DFT results

With rev-vdW-DF2, we obtain for GaHf2N (R-3m, no. 166) an average volume per atom of 15.3 Å³ per atom.
With WC, we obtain for ordered Ta0.5Nb1.5CSb (P3m1, no. 156) a D(E) averaged from about 0.2 eV below to about 0.2 eV above E_F of 0.532 states/eV per atom.